Computed values

gas-phase dissociative electron attachment e⁻ + SbHMe2 → SbHMe⁻ + CH3 / CCSD(T)//ωB97X-D3(BJ) (remark: not checked against measurements) / thermochemical threshold at 0 K: 1.33 eV